Computed values

Crystal; Symmetry; System; Functional; Result
Cs2SnCl6; P-3m1; -; DFT-PBE; "ρ_calc 3.18 g/cm3; E_hull (compound itself excluded from the hull) 26 meV/atom; cohesive energy 3.01 eV atom⁻¹"
LaCeIr₄; F-43m; -; DFT-r2SCAN; net magnetic moment μ 0.12 μ_B/atom
MgTi₂O₄; P-4m2; -; DFT-PBE; volume 11.0 Å^3/atom
LuBi(BO3)2; P21; -; DFT-r2SCAN; ΔE_f -2.64 eV atom⁻¹
Ba₂YPaO₆; Fm-3m; -; DD-r2SCANH with spin-orbit coupling; calculated band-gap energy 6.28 eV
Fe₃Ge₂Sb; P6/mmm; -; DFT-PBE; "ρ_calc 7.85 g/cm3; E_hull (compound itself excluded from the hull) 31 meV/atom; cohesive energy 4.23 eV atom⁻¹; total DOS at the Fermi energy 0.89 per eV per atom"
Ti₃AlC; Pm-3m; -; DFT-r2SCAN; calculated band-gap energy 0.00 eV
CeNiAl; P-62m; compare: mixture; RPBE against the same mixture; RPBE formation energy with respect to the mixture of competing phases -88 meV/atom